Computed values

hydroxylated α-Al2O3(0001) surface with 15.3 bridging OH groups per nm², band of the O-H stretch of OH bonded to two Al (the lower in wavenumber of 2 such; 2 modes per cell) at the reacting site before the step O-H* + Hf(OMe)4 → O-Hf(OMe)3* + MeOH, cell area 1.4 nm² by r2SCAN+rVV10 -> average length of the bonds undergoing the stretching vibration 0.961 Å, bond-projected interatomic force constant in Cartesian coordinates 49.2 eV/Å²
diamond cubic Si (Fd-3m), substitutional Al atom (Al_Si), charge state -1, free-carrier scattering neglected, defect concentration 1 × 10²⁰ cm⁻³ by PBEsol (partly with r2SCAN force constants) + T-matrix and Boltzmann transport (remark: the same calculation in r2SCAN missed its lab check on dopants that give free carriers) -> κph at 300 K for a 20 nm phonon-boundary scattering length 13.7 W/m·K, κph at 300 K for a 100 nm phonon-boundary scattering length 29.3 W/m·K, κph at 300 K for a 1000 nm phonon-boundary scattering length 56.0 W/m·K
amorphous In-Zn oxide (In:Zn = 5:1), In atom (neighbours O at 2.04, 2.10, 2.11 and 2.34 Å; H at 1.87 Å; nearest metal In at 3.36 Å; 1.87 Å from the defect) at interstitial H (charge -1; as H on metal; nearest metals In at 1.9 Å, In at 2.0 Å, In at 2.7 Å, In at 2.9 Å and In at 3.4 Å) by r2SCAN (remark: not checked against measurements; a learned potential made the glass; usually not the lowest form at this charge; includes a lasting rearrangement of the glass; without the cell's charged background, about 0.2 eV higher per unit of positive charge; with the core hole its sign may differ) -> In 1s XPS binding energy shift (initial-state approximation) referenced to the mean of all In sites in the defect-free film -0.18 eV, ΔEB(In 1s, initial state) with respect to the same site in the defect-free cell -0.10 eV
AlCl3 adsorbed on a bare anatase TiO2(001) slab, non-dissociative adsorption, θ = 0.78 nm⁻² by rev-vdW-DF2//r2SCAN+rVV10 (remark: not checked against measurements; partly dissociated, with a bond stretched by over 18%; the real surface's reconstruction is left out; a bond of the surface opens) -> adsorption energy relative to ½ Al2Cl6 -3.33 eV
Ru⁻ production from gas-phase RuBr by electron attachment with Br atom loss by PBE0-D3(BJ)//ωB97X-D3(BJ) (remark: not checked against measurements; an atom's spin-orbit lowering may be too small) -> thermochemical threshold at 0 K 2.47 eV
dissociative electron attachment to gas-phase SnH3(vinyl) yielding C2H3⁻ and neutral SnH3 by PBE0-D3(BJ)//ωB97X-D3(BJ) (remark: not checked against measurements) -> thermochemical threshold at 0 K 2.60 eV
AlN(10-10), with one NH2 on each top Al and one H on each top N, reaction N-H* + Sn(NMe2)4 → N-Sn(NMe2)3* + HNMe2 (first ligand exchange), 0.93 nm² cell by transition-state theory on r2SCAN+rVV10 (remark: this method missed its lab check on barriers; a higher saddle may lie on the way; a lower path may exist; crowded by its periodic images) -> log k (base 10, s⁻¹) referenced to the adsorbed state, T = 100 °C 3.5, log k (base 10, s⁻¹) referenced to the adsorbed state, T = 200 °C 5.5, log k (base 10, s⁻¹) referenced to the adsorbed state, T = 300 °C 6.7, log k (base 10, s⁻¹) referenced to the adsorbed state, T = 400 °C 7.6
gallium zinc oxide (amorphous, 5 Ga per 1 Zn), H atom (of a hydroxyl; nearest O at 0.969 and 2.30 Å; its O has Zn at 1.95 Å (which has 5 O), Ga at 1.96 Å (5 O)) at interstitial H (charge -1; as a hydroxyl; nearest metals Zn at 2.4 Å, Ga at 2.4 Å, Ga at 2.9 Å, Ga at 3.1 Å and Ga at 3.6 Å) by LAK on r2SCAN geometries (remark: such values missed their lab check, which had only other elements; a learned potential made the glass; metals trap two of the electrons, and in HSE06 such forms are almost never as stable as charge +1; includes a lasting rearrangement of the glass) -> electric quadrupole coupling constant C_Q of the ²H nucleus 0.286 MHz, asymmetry parameter η of the electric field gradient tensor 0.09